## a-InGaZnO<sub>4</sub> (low density, 5.24 g/cc), O atom (bonded to 4 In; 3.67 Å from the defect) at interstitial H (charge +1; as a hydroxyl; nearest metals Zn at 2.4 Å, Zn at 2.4 Å, In at 2.7 Å, In at 2.7 Å and In at 2.7 Å)
HSE06 on r2SCAN geometries results
remark: such values missed their lab check; a learned potential made the glass
electric quadrupole coupling constant C_Q of the O-17 nucleus: -1.20 MHz